r²SCAN run on CuAl5Se8 (F-43m) finished: average vibrational frequency of the copper atoms = 127 1/cm, average vibrational frequency of the aluminum atoms = 267 1/cm, average vibrational frequency of the selenium atoms = 159 1/cm
r²SCAN+rVV10 run on AgCuCdSiTe4 (I-4) finished: average vibrational frequency of the silver atoms = 84 1/cm, average vibrational frequency of the copper atoms = 127 1/cm, average vibrational frequency of the cadmium atoms = 90 1/cm, average vibrational frequency of the silicon atoms = 309 1/cm, average vibrational frequency of the tellurium atoms = 113 1/cm
r²SCAN run on Na2PtH6 (Fm-3m) finished: average vibrational frequency of the sodium atoms = 149 1/cm, average vibrational frequency of the platinum atoms = 101 1/cm, average vibrational frequency of the hydrogen atoms = 1153 1/cm
r²SCAN+rVV10 run on Ba2HOAt (C2/m) finished: average vibrational frequency of the barium atoms = 94 1/cm, average vibrational frequency of the oxygen atoms = 285 1/cm, average vibrational frequency of the hydrogen atoms = 805 1/cm, average vibrational frequency of the astatine atoms = 48 1/cm
r²SCAN run on YRhGa (Pnma) finished: average vibrational frequency of the yttrium atoms = 133 1/cm, average vibrational frequency of the rhodium atoms = 118 1/cm, average vibrational frequency of the gallium atoms = 151 1/cm
r²SCAN run on intermetallic FeNi5 (Cmmm) finished: average vibrational frequency of the iron atoms = 217 1/cm, average vibrational frequency of the nickel atoms = 211 1/cm
r²SCAN+rVV10 run on rubidium cadmium bromide Rb4CdBr6 (R-3c) finished: average vibrational frequency of the rubidium atoms = 72 1/cm, average vibrational frequency of the cadmium atoms = 94 1/cm, average vibrational frequency of the bromine atoms = 87 1/cm
r²SCAN run on ruthenium antimonide RuSb (Pnma) finished: average vibrational frequency of the ruthenium atoms = 154 1/cm, average vibrational frequency of the antimony atoms = 149 1/cm
r²SCAN run on barium copper scandium oxide Ba2CuScO4 (P4/mmm) finished: average vibrational frequency of the barium atoms = 101 1/cm, average vibrational frequency of the copper atoms = 181 1/cm, average vibrational frequency of the scandium atoms = 291 1/cm, average vibrational frequency of the oxygen atoms = 358 1/cm
r²SCAN+U run on ordered Ba0.5Ca0.5Fe2O4 (P-31m) finished: average vibrational frequency of the barium atoms = 79 1/cm, average vibrational frequency of the calcium atoms = 222 1/cm, average vibrational frequency of the iron atoms = 278 1/cm, average vibrational frequency of the oxygen atoms = 406 1/cm
r²SCAN run on Nd2MoO4(SeO3)2 (P-1) finished: average vibrational frequency of the neodymium atoms = 137 1/cm, average vibrational frequency of the molybdenum atoms = 293 1/cm, average vibrational frequency of the selenium atoms = 260 1/cm, average vibrational frequency of the oxygen atoms = 425 1/cm
r²SCAN run on copper magnesium tin selenide (I-4) finished: average vibrational frequency of the copper atoms = 113 1/cm, average vibrational frequency of the magnesium atoms = 247 1/cm, average vibrational frequency of the tin atoms = 136 1/cm, average vibrational frequency of the selenium atoms = 148 1/cm
r²SCAN run on calcium osmium hydride Ca2OsH6 (Fm-3m) finished: average vibrational frequency of the calcium atoms = 191 1/cm, average vibrational frequency of the osmium atoms = 136 1/cm, average vibrational frequency of the hydrogen atoms = 1103 1/cm
r²SCAN run on PtIn2 (Fm-3m) finished: average vibrational frequency of the platinum atoms = 97 1/cm, average vibrational frequency of the indium atoms = 117 1/cm
r²SCAN run on scandium chromium germanide ScCr6Ge6 (Amm2) finished: average vibrational frequency of the scandium atoms = 173 1/cm, average vibrational frequency of the chromium atoms = 217 1/cm, average vibrational frequency of the germanium atoms = 162 1/cm
r²SCAN run on ordered Mg0.5Zn0.5O (Pmc2_1) finished: average vibrational frequency of the magnesium atoms = 359 1/cm, average vibrational frequency of the zinc atoms = 186 1/cm, average vibrational frequency of the oxygen atoms = 451 1/cm
r²SCAN+rVV10 run on BiNF3 (C2/c) finished: average vibrational frequency of the bismuth atoms = 105 1/cm, average vibrational frequency of the nitrogen atoms = 483 1/cm, average vibrational frequency of the fluorine atoms = 264 1/cm
r²SCAN run on intermetallic Pr2Tl (Pmmn) finished: average vibrational frequency of the praseodymium atoms = 79 1/cm, average vibrational frequency of the thallium atoms = 65 1/cm
r²SCAN run on silver indium chromium selenide AgInCr4Se8 (F-43m) finished: centroid of the phonon DOS = 169 1/cm, ΘD from the first moment of the phonon DOS = 324 K, width of the largest phonon bandgap = 16 1/cm, zero-point vibrational energy (ZPVE) = 31.4 meV atom⁻¹, cv at 298 K = 0.309 J/(g K)
r²SCAN run on FeAl2Se3S (P1) finished: average vibrational frequency of the iron atoms = 166 1/cm, average vibrational frequency of the aluminum atoms = 314 1/cm, average vibrational frequency of the selenium atoms = 148 1/cm, average vibrational frequency of the sulfur atoms = 252 1/cm
r²SCAN run on La2GeO4(CO3) (P-1) finished: average vibrational frequency of the lanthanum atoms = 133 1/cm, average vibrational frequency of the germanium atoms = 301 1/cm, average vibrational frequency of the carbon atoms = 999 1/cm, average vibrational frequency of the oxygen atoms = 455 1/cm
r²SCAN run on L12 NbRu3 (Pm-3m) finished: average vibrational frequency of the niobium atoms = 150 1/cm, average vibrational frequency of the ruthenium atoms = 155 1/cm
r²SCAN+rVV10 run on Ba2ZnSi2S7 (C2/c) finished: average vibrational frequency of the barium atoms = 80 1/cm, average vibrational frequency of the zinc atoms = 152 1/cm, average vibrational frequency of the silicon atoms = 392 1/cm, average vibrational frequency of the sulfur atoms = 244 1/cm
r²SCAN run on Tl6TeO12 (R-3) finished: centroid of the phonon DOS = 295 1/cm, ΘD from the first moment of the phonon DOS = 566 K, width of the largest phonon bandgap = 33 1/cm, zero-point vibrational energy (ZPVE) = 54.8 meV atom⁻¹, cv at 298 K = 0.251 J/(g K)
r²SCAN run on potassium palladium hydride K2PdH4 (I4/mmm) finished: average vibrational frequency of the potassium atoms = 106 1/cm, average vibrational frequency of the palladium atoms = 110 1/cm, average vibrational frequency of the hydrogen atoms = 1010 1/cm
r²SCAN run on cerium osmium silicide CeOsSi (P4/nmm) finished: average vibrational frequency of the cerium atoms = 103 1/cm, average vibrational frequency of the osmium atoms = 135 1/cm, average vibrational frequency of the silicon atoms = 325 1/cm
r²SCAN run on Sm2SiO4Se (Pbcm) finished: average vibrational frequency of the samarium atoms = 129 1/cm, average vibrational frequency of the silicon atoms = 587 1/cm, average vibrational frequency of the oxygen atoms = 485 1/cm, average vibrational frequency of the selenium atoms = 132 1/cm
r²SCAN run on lead zirconium oxide PbZr3O8 (I-42m) finished: average vibrational frequency of the lead atoms = 131 1/cm, average vibrational frequency of the zirconium atoms = 208 1/cm, average vibrational frequency of the oxygen atoms = 427 1/cm
r²SCAN run on ordered Cd0.25Zn0.75O (Pmn2_1) finished: average vibrational frequency of the cadmium atoms = 123 1/cm, average vibrational frequency of the zinc atoms = 183 1/cm, average vibrational frequency of the oxygen atoms = 434 1/cm
r²SCAN run on cesium chromium sulfide CsCr5S8 (C2/m) finished: average vibrational frequency of the cesium atoms = 68 1/cm, average vibrational frequency of the chromium atoms = 228 1/cm, average vibrational frequency of the sulfur atoms = 264 1/cm
r²SCAN+U run on Mn2(PO4)Cl (Pna21) finished: average vibrational frequency of the manganese atoms = 175 1/cm, average vibrational frequency of the phosphorus atoms = 638 1/cm, average vibrational frequency of the oxygen atoms = 499 1/cm, average vibrational frequency of the chlorine atoms = 160 1/cm
r²SCAN run on V4SiSe8 (F-43m) finished: average vibrational frequency of the vanadium atoms = 213 1/cm, average vibrational frequency of the silicon atoms = 323 1/cm, average vibrational frequency of the selenium atoms = 155 1/cm